DFT results

[HSE06] AgLa7Mn8O23 [Amm2]: calculated electronic band gap = 0.0 eV
[HSE06] HILi [Immm]: calculated electronic band gap = 5.6 eV
[HSE06] O7P2V2 [C2/m]: calculated electronic band gap = 4.3 eV
[HSE06] Na6SnI8 [Fm-3m]: calculated electronic band gap = 3.4 eV